| Crystal | Space group | System | Method | Remark | Result |
|---|---|---|---|---|---|
| CrTiHfN3 | Imm2 | - | GGA-PBE | - | calculated band gap 0.00 eV |
| GeSi5N8 | Pm | C substituting for N (site 2 of 8), 6.25% C | PBE0@PBE | - | calculated energy gap between occupied and unoccupied states 2.453 eV; total spin magnetic moment of the cell 1 μ_B; largest single-site spin moment (m_max) 0.227 μ_B |
| AgCuS2(010) surface | P21/c | thickness t = 7.0 Å | GGA-PBE | - | electron affinity (EA) 5.25 eV |
| Hf2Ti2N4Br3Cl | Pm | - | LDA | doubtful: it includes the strain energy of another functional's geometry | heat of formation -1.90 eV atom⁻¹ |
| ScCu2GaO4 | P-3m1 | Zn substituting for Ga, 1 in 4 | MACE-MPA-0 (machine-learned potential) | - | substitutional energy 1.37 eV |
| Ag3Cd | P63/mmc | (0001) surface, 7.2 Å film | GGA-PBEsol | - | vacuum work function 4.56 eV |
| WMoIrCoCu4 | Amm2 | - | LDA | doubtful: it includes the strain energy of another functional's geometry | energy relative to the composition-weighted average of WMoIrCo5 and WMoIrCu5 in their Amm2 forms 37.33 meV atom⁻¹ |
| LaY3O6 | P3m1 | - | SevenNet-0 (machine-learned potential) | - | heat of formation -3.49 eV atom⁻¹ |
| ScSbSe2Te | R3m | two-dimensional crystal, 1L | HSEsol | - | calculated minimum direct band gap 1.771 eV |
| HT-lithium cobalt oxide(11-20) surface | - | thickness t = 5.6 Å | optB86b-vdW | doubtful: it includes the strain energy of another functional's geometry | E_surf 2.46 J/m^2 |
| Co2GeSi(001) surface | P21 | thickness t = 8.9 Å | GGA-PBE | - | calculated band gap 0.00 eV |
| NiAl2 | Immm | (001) surface, 12.0 Å film | GGA-PBE | - | average nearest-neighbor distance 2.563 angstrom; slab thickness between the outermost nuclei 10.77 angstrom; shortest interatomic distance 2.543 angstrom |